First-principles data

| Crystal | System | Functional | Remark | Quadrupole coupling C_Q of ¹⁷O [MHz] |
|---|---|---|---|---|
| amorphous InGaZnO<sub>4</sub> generated with a cooling rate of 3 K/ps | O atom (bonded to 1 Ga and 3 Zn; 3.48 Å from the defect) at an O vacancy holding one H (charge +1; as H on metal; the missing O was bonded to 3 In and 1 Zn; nearest metals Zn at 2.0 Å, In at 2.0 Å, In at 2.7 Å, In at 3.1 Å and Ga at 3.3 Å) | LAK on r2SCAN geometries | such values missed their lab check; a learned potential made the glass | 3.08 |